Computed values

1. Ag2 Li1 P1 S4 [I-4]: DFT-r2SCAN V/N 20.8 A^3/atom